DFT results

Formula & Case & Method & Remark & Result \\
\hline
Si$_2$N$_2$O in the amorphous state & reaction Si-N + H2S → Si-SH + H-N of one molecule with one Si-N bond, at one 1.87 Å Si–N bond chosen for both a low-energy transition state and a low-energy product, with the attacked Si bonded to 1 O and 3 N and the leaving N bonded to 3 Si at 89° and 153° to the bond & transition-state theory on r2SCAN+rVV10 & not checked against measurements; a learned potential made the glass; may be several orders of magnitude too high; a higher saddle may lie on the way; no tunnelling or back reaction & log10 rate coefficient (s⁻¹, molecule already at the bond, 25 °C) -4.8; log10 of the number of reactions per bond per second at 25 °C when equilibrated with the gas at 1 bar -21.0 \\
amorphous As2Se3 & reaction As-As + HF → As-F + H-As of one molecule with one As-As bond, at one 2.57 Å bond picked for a low product, with the attacked As bonded to 2 Se and 1 As, and the leaving As to 2 Se and 1 As at angles of 97° and 98° to the bond & transition-state theory on r2SCAN+rVV10 & not checked against measurements; a learned potential made the glass; other bonds change too; may be several orders of magnitude too high; a higher saddle may lie on the way; no tunnelling or back reaction & log10 rate coefficient (s⁻¹, molecule already at the bond, 25 °C) -16.4; log10 of the number of reactions per bond per second at 25 °C when equilibrated with the gas at 1 bar -18.0 \\
Ga$_2$O$_3$ in the amorphous state & reaction Ga-O + HF → Ga-F + H-O of one molecule with one Ga-O bond, for one representative 1.84 Å Ga–O bond, attacked Ga coordinated by 5 O, leaving O by 3 Ga, at 99° and 129° to the breaking bond & transition-state theory on r2SCAN+rVV10 & not checked against measurements; a learned potential made the glass; other bonds change too; may be several orders of magnitude too high; the search is unsure in glasses with a metal; the attacked bond doesn't fully break; no tunnelling or back reaction & log10 rate coefficient (s⁻¹, molecule already at the bond, 25 °C) -11.1; log10 of the number of reactions per bond per second at 25 °C when equilibrated with the gas at 1 bar -11.1 \\
outward diffusion of B at the TiN(100) surface & from the preferred subsurface site in the top 2.15 Å to the preferred adsorption site, at 1.4 B atoms per nm² & BEEF-vdW + harmonic transition-state theory on rescaled rev-vdW-DF2 geometries and vibrations & not checked against measurements; magnetic, but relaxed without spin; the highest saddle may be that of a move along the surface; the saddle leads to a state with a displaced host atom & rate constant at 200 °C expressed as log₁₀(k/s⁻¹) 9.2; rate constant at 300 °C expressed as log₁₀(k/s⁻¹) 9.9; rate constant at 400 °C expressed as log₁₀(k/s⁻¹) 10.4 \\
near-surface O diffusion into the Si-terminated PtSi(011) slab & b < a < c, O coverage 1.3 nm⁻², from the lowest-energy adsorption site to the lowest-energy site at depth ≤ 2.37 Å & rev-vdW-DF2 + harmonic transition-state theory & not checked against measurements; metastable, as a structure with a displaced host atom lies lower; the saddle leads to a state with a displaced host atom & rate constant at 200 °C expressed as log₁₀(k/s⁻¹) -15.6; rate constant at 300 °C expressed as log₁₀(k/s⁻¹) -10.8; rate constant at 400 °C expressed as log₁₀(k/s⁻¹) -7.4 \\
S out-diffusion at the Pd(111) surface & from the preferred subsurface site in the top 2.15 Å to the preferred adsorption site, at 1.7 S atoms per nm² & rev-vdW-DF2 + harmonic transition-state theory & not checked against measurements; a host atom moved far off its site & rate constant at 200 °C expressed as log₁₀(k/s⁻¹) 8.5; rate constant at 300 °C expressed as log₁₀(k/s⁻¹) 9.3; rate constant at 400 °C expressed as log₁₀(k/s⁻¹) 9.8 \\
diffusion of subsurface N toward the Si-terminated tetragonal WSi$_2$(112) surface & N_sub → N_ads between lowest-energy sites, starting depth ≤ 2.15 Å, weakest-bound of 8 adatoms per cell (9.7 nm⁻²), the rest coadsorbed & rev-vdW-DF2 + harmonic transition-state theory & not checked against measurements; the layer reconstructs the surface, and other reconstructions may be lower; the highest saddle may be that of a move along the surface & rate constant at 200 °C expressed as log₁₀(k/s⁻¹) 1.3; rate constant at 300 °C expressed as log₁₀(k/s⁻¹) 3.4; rate constant at 400 °C expressed as log₁₀(k/s⁻¹) 4.9 \\
inward migration of atomic fluorine at the (111) surface of rhodium & the most weakly bound atom of an adsorbed layer of 5.3 F atoms/nm² (3 per cell), with the others left on the surface, from its most stable site on the surface to that 2.15 to 4.3 Å deep & BEEF-vdW + harmonic transition-state theory on rescaled rev-vdW-DF2 geometries and vibrations & not checked against measurements; a lower route may have been missed & rate constant at 200 °C expressed as log₁₀(k/s⁻¹) -44.8; rate constant at 300 °C expressed as log₁₀(k/s⁻¹) -34.9; rate constant at 400 °C expressed as log₁₀(k/s⁻¹) -28.0 \\